[TASK] orthorhombic calcium hafnate: calculated energy difference ΔEg between the smallest direct and fundamental band gaps in TASK = 0.00 eV
[TASK] potassium stannate (K2SnO3) in Pnma: calculated energy difference ΔEg between the smallest direct and fundamental band gaps in TASK = 0.00 eV
[TASK] Ta2O2(Se2O5)(SeO3)2 in Pc: calculated energy difference ΔEg between the smallest direct and fundamental band gaps in TASK = 0.00 eV
[TASK] BaAs2 in Pc: calculated energy difference ΔEg between the smallest direct and fundamental band gaps in TASK = 0.00 eV